DFT results

With PBEsol, we obtain for Nb2Rh2InSb(110) (I-42d) (film 4.3 angstroms in thickness) a γ_surf of 1.9 J m⁻².
Calculations on monoclinic MnGeO3(001) (film 7.7 angstroms in thickness) with MACE-MPA-0 (machine-learned potential) (remark: not the ground state) yield a γ_surf of 1.0 J m⁻².